DFT results

When hexafluoroacetylacetone (enol) adsorbed on Ir(111), with a quarter layer of O in fcc hollows (2×2) (coverage 0.98 per nm², intact) is calculated with vdW-DF2 (remark: not checked against measurements; a bond of the surface opens), the electronic adsorption energy ΔE_ads, exothermic negative is -0.32 eV. When wurtzite Al0.75Sc0.25N containing 8.33 at.% indium relative to total cations (stress-free, one quasi-random Al32Sc12In4N48 cell, lowest unconstrained path found for polarization reversal in 48 formula units) is calculated with DFT-r2SCAN (remark: not checked against measurements), the polarisation switching barrier is 74.7 meV per formula unit. We ran ωB97M-V//ωB97X-D3(BJ) on gaseous HNO3 (name: nitric acid) and found that its VIE is 12.52 eV. We ran DFT-r2SCAN on N on O's site in amorphous In-Ga oxide (In:Ga = 3:1) (at an O site originally bonded to Ga at 1.81 Å, Ga at 1.99 Å, In at 2.10 Å, Fermi level at the conduction band minimum, against ½N2 and ½O2) (remark: a learned potential made the glass; not checked against measurements, and a related check on crystals missed; a single hole may be bound too weakly; one site in one model) and found that its formation energy in charge state 0 is 4.58 eV. We ran harmonic transition-state theory on r²SCAN+rVV10//rev-vdW-DF2 on the reaction AlH(CH3)2* + CuCl* → AlH(CH3)2Cl* + Cu* on the Al-terminated θ-CuAl2(001) surface (remark: the same calculation in rev-vdW-DF2 missed its lab check on barriers; no saddle, as the path falls straight to the products) and found that its log10 of the forward rate constant in s⁻¹ at 200 °C, per site at unit coverages is 10.4, its log10 of the forward rate constant in s⁻¹ at 300 °C, per site at unit coverages is 10.6 and its log10 of the forward rate constant in s⁻¹ at 400 °C, per site at unit coverages is 10.8. We ran DFT-r2SCAN on rs-GaN with 33.3 cation% Zn and 16.7 cation% Nb (stress-free, one quasi-random Ga24Zn16Nb8N48 cell) (remark: the same calculation in r2SCAN+rVV10 missed its lab check) and found that its relative energy with respect to the wurtzite phase is 532.6 meV per formula unit. When the reaction SiHCl3(g) → SiHCl2* + Cl* (dissociative adsorption) at the two atoms of one dimer (bare Si and bare Si) on H-precovered Si0.25Ge0.75(001)-(2×1), reaction site excepted, under −3.0% epitaxial strain to match Si (2.36 nm² cell) is calculated with rev-vdW-DF2//r²SCAN+rVV10 (remark: not checked against measurements; one random arrangement of the alloy), the E_ads before reaction (negative = bound) is -0.39 eV and the ΔE_rxn from the separated reactants to the product is -2.17 eV. When an N dangling bond (backed by two Si) with added H near the interface of SiO2 on Si3N4 (6.0 Å into the amorphous Si3N4 from interface 2) is calculated with DFT-HSE06 (remark: one site in one model; shallow levels aren't counted; a lower structure may be missing), the only stable charge state within the gap of amorphous Si3N4 is 0.00 e. When SiF* on Ni/Si-terminated NiSi(111) (1.16 nm² cell) is calculated with optB88-vdW//rev-vdW-DF2 (remark: not checked against measurements; the surface itself rearranges; at best metastable in rev-vdW-DF2), the adlayer energy of formation normalized per adsorbate, 11.2 adsorbates per nm², reference gases HF, SiH4 and H2 is -1.36 eV. When the clean MgO(100) surface with an adsorbed Ir_6 cluster (lowest form found, unreacted with the surface) is calculated with rev-vdW-DF2 (remark: the same calculation in r2SCAN+rVV10 missed its lab check; a larger cell may hold a lower, longer shape), the adatom detachment energy (one atom, final state an isolated adatom) is 4.30 eV. We ran r²SCAN+rVV10 on the reaction Si-H* + SiMe3(OEt) → Si-SiMe3* + EtOH (ligand exchange on a hydrogen-ended surface) on Si(100) (2×1) surface with two H per dimer, one on each dimer atom (1.18 nm² cell) and found that its d(H–O) at the TS (bond formed) is 0.99 angstrom, its d(Si–Si) at the TS (bond formed) is 2.83 angstrom, its transition-state interatomic distance of the Si–H bond broken in the reaction is 2.29 angstrom, its transition-state interatomic distance of the Si–O bond broken in the reaction is 1.93 angstrom and its lower limit of the transition-state imaginary frequency is 110 cm^-1. When the 180° domain wall on (10-10) in wurtzite ZnO (the zigzag inversion boundary IDB*, at +4% biaxial strain across the polar axis) is calculated with HSE06 on r²SCAN+rVV10 geometries (remark: not checked against measurements; small changes of the gap are unreliable), the calculated band gap Eg (of a single domain, on the supercell's k-mesh) is 2.5 eV, the calculated band gap Eg (with the walls, on the supercell's k-mesh) is 2.5 eV, the VBM shift relative to a single domain is 0.01 eV and the CBM relative to the single-domain CBM is 0.01 eV.